Nb3Ti5 [Pmm2, #25] by r²SCAN -> net magnetization 0.00 μB/atom
Al5Ni [I4/mcm, #140] by r²SCAN -> net magnetization 0.00 μB/atom
CsHO5Si2 [C2/m, #12] by r²SCAN -> net magnetization 0.00 μB/atom
IrLa4O7 [C2/m, #12] by r²SCAN (remark: the magnetic order is undecided) -> net magnetization 0.01 μB/atom
GeHf3O8 [I-42m, #121] by r2SCANh -> net magnetization 0.00 μB/atom
Ag3Cs3Sb2 [R-3m, #166] by r2SCAN+rVV10 -> net magnetization 0.00 μB/atom
Cu4Lu4Rb2S9 [C2/m, #12] by r2SCANh -> net magnetization 0.00 μB/atom
HgSnSr [P6_3mc, #186] by r2SCAN+rVV10 -> net magnetization 0.00 μB/atom
AlSe4Y5 [I4/m, #87] by r²SCAN -> net magnetization 0.00 μB/atom
orthorhombic P2Si [Pbam, #55] by r2SCAN+rVV10 -> net magnetization 0.00 μB/atom
Sr8Fe8O23 [I4/mmm] by HSE06 (remark: the magnetic order is undecided) -> net magnetization 0.41 μB/atom
Ag3NiF6 [P21/c] by r2SCAN+U -> net magnetization 0.10 μB/atom
MgHf2N3 [Pnma] by r²SCAN -> net magnetization 0.00 μB/atom
Cu7Zr2 [C2/m, #12] by r²SCAN -> net magnetization 0.00 μB/atom
Cd2CuGaTe4 [I-4, #82] by HSE06 -> net magnetization 0.00 μB/atom
margarite (Al4CaH2O12Si2) by r²SCAN -> net magnetization 0.00 μB/atom
AuLaSn2 [P2_1/m, #11] by r²SCAN -> net magnetization 0.00 μB/atom
Ge2MoO6 [C2/c, #15] by r2SCAN+U -> net magnetization 0.22 μB/atom
Sc3InS6 [I41/amd] by r2SCAN+rVV10 -> net magnetization 0.00 μB/atom
Al2O7PbSb2 [R32, #155] by r²SCAN -> net magnetization 0.00 μB/atom
InOTi3 [Cmcm, #63] by r²SCAN -> net magnetization 0.00 μB/atom
alpha-MnAs [P63/mmc] by r²SCAN -> net magnetization 1.83 μB/atom; vs lab value: saturation moment per atom = 1.7 μB (NiAs type)
Fe13Zn3 [Pm-3m, #221] by r²SCAN -> net magnetization 2.10 μB/atom
Mn5Os3 [Cmmm, #65] by r²SCAN -> net magnetization 0.41 μB/atom
In2Te [Pnma, #62] by r2SCAN+rVV10 -> net magnetization 0.00 μB/atom
BaNi4O8 [R-3m, #166] by HSE06 -> net magnetization 0.00 μB/atom
Ga4Sb2SeSn [I-42m, #121] by optB86b-vdW -> net magnetization 0.00 μB/atom
RuIrO4 [Cmmm] by r²SCAN (remark: the magnetic order is undecided) -> net magnetization 0.04 μB/atom
Cr5Si [Cmmm] by PBEsol -> net magnetization 0.00 μB/atom
Ir12Si7Y2 [P-3, #147] by r²SCAN -> net magnetization 0.00 μB/atom
BaF6Sn [R-3m, #166] by r2SCAN+rVV10 -> net magnetization 0.00 μB/atom
BaO6Sr5 [C2/m, #12] by r²SCAN -> net magnetization 0.00 μB/atom